- Ga2Ni2ScLa in P-3m1, trigonal: r2SCAN reflectivity (450 nm) 48 %, reflectivity (550 nm) 45 %, reflectivity (633 nm) 52 %, reflectivity (650 nm) 53 %
- Ca4SiSb in P4/mmm, tetragonal: r2SCAN calculated band gap 0.0 eV
- BaAu6Al2Sn2 in P-1: r2SCAN V_zz at the Ba nucleus 9.32 ×10²¹ V/m², η_Q(Ba) 0.58, abs(C_Q) for Ba 53.2 MHz, frequency of the uppermost Ba NQR line 28.0 MHz, V_zz at the Al nucleus 3.53 ×10²¹ V/m², η_Q(Al) 0.60
- Pd4Fe in I4/m, tetragonal: r2SCAN 3d-projected electron count per Fe site in the occupied bands 6.3, band center ε_3d − E_F of occupied Fe states -3.91 eV, 4d-projected electron count per Pd site in the occupied bands 9.3, band center ε_4d − E_F of occupied Pd states -2.80 eV